With r2SCAN-D4//ωB97X-D3(BJ), we obtain for the gas-phase dissociative electron attachment e⁻ + Se(SMe)2 → Se(SMe)⁻ + SMe (remark: not checked against measurements) an Eth (thermochemical, 0 K) of 0.33 eV.
Calculations on the gas-phase ion-pair formation e⁻ + MnMe(CO)4 → MnMe(CO)3⁻ + CO⁺ + e⁻ with r2SCAN-D4//ωB97X-D3(BJ) (remark: not checked against measurements; the double hybrid and the other functionals disagree) yield an Eth (thermochemical, 0 K) of 13.46 eV.
With CCSD(T)//ωB97X-D3(BJ), we obtain for electron-impact ion-pair formation from gas-phase PH2(NCO) giving PH(NCO)⁺ and H⁻ (remark: not checked against measurements) an Eth (thermochemical, 0 K) of 11.03 eV.
With ωB97M-V//ωB97X-D3(BJ), we obtain for the gas-phase ion-pair formation e⁻ + TiCp(NH2)3 → Ti(NH2)3⁺ + Cp⁻ + e⁻ (remark: not checked against measurements) an Eth (thermochemical, 0 K) of 7.86 eV.
Calculations on F⁺ fragment ion production via e⁻ + BF(NH3) → B(NH3) + F⁺ + 2e⁻ in the gas phase with PBE0-D3(BJ)//ωB97X-D3(BJ) (remark: not checked against measurements) yield an Eth (thermochemical, 0 K) of 24.44 eV.
Calculations on H⁺ fragment ion production via e⁻ + AsHBr → AsBr + H⁺ + 2e⁻ in the gas phase with PBE0-D3(BJ)//ωB97X-D3(BJ) (remark: not checked against measurements) yield an Eth (thermochemical, 0 K) of 16.32 eV.
With B2GP-PLYP-D3(BJ)//ωB97X-D3(BJ), we obtain for the gas-phase dissociative electron attachment e⁻ + MoO2(NH2)2 → MoO2(NH2) + NH2⁻ (remark: not checked against measurements) an Eth (thermochemical, 0 K) of 3.22 eV.
Calculations on the gas-phase dissociative electron attachment e⁻ + nOctSH → CH3CH2CH2CH2CH2CH2CH2CHSH⁻ + H (parent molecule: 1-octanethiol) with CCSD(T)//ωB97X-D3(BJ) (remark: not checked against measurements) yield an Eth (thermochemical, 0 K) of 3.30 eV.
With B2GP-PLYP-D3(BJ)//ωB97X-D3(BJ), we obtain for the gas-phase dissociative electron attachment e⁻ + Si(OH)3(OEt) → Si(OH)3 + OEt⁻ (remark: not checked against measurements) an Eth (thermochemical, 0 K) of 3.68 eV.
Calculations on the gas-phase dissociative electron attachment e⁻ + BMe2(NHtBu) → BMe2⁻ + NHtBu with PBE0-D3(BJ)//ωB97X-D3(BJ) (remark: not checked against measurements) yield an Eth (thermochemical, 0 K) of 5.44 eV.
Calculations on the gas-phase dipolar dissociation e⁻ + AlF → Al⁺ + F⁻ + e⁻ with B2GP-PLYP-D3(BJ)//ωB97X-D3(BJ) (remark: not checked against measurements) yield an Eth (thermochemical, 0 K) of 9.42 eV.
Calculations on F⁺ fragment ion production via e⁻ + C3F6 → CF3CCF2 + F⁺ + 2e⁻ in the gas phase (parent molecule: hexafluoropropene) with r2SCAN-D4//ωB97X-D3(BJ) yield an Eth (thermochemical, 0 K) of 22.48 eV.